DFT results

| Formula | Case | Theory | Remark | est. post-escape outward K.E. of H (recoil energy 4.168 eV) [eV] | est. post-escape outward K.E. of H (recoil energy 4.397 eV) [eV] | est. post-escape outward K.E. of H (recoil energy 5.497 eV) [eV] |
|---|---|---|---|---|---|---|
| H-terminated Si(111) (one H per surface Si) after addition of 5.2 HF per nm² | recoil ejection of H from the surface, H coordinated to 1 Si of the surface, topmost atom 1.44 Å higher, H kicked straight out along the normal, lateral cell area 1.15 nm², 0 K | r²SCAN molecular dynamics | not checked against measurements | 0.03 | 0.19 | 1.41 |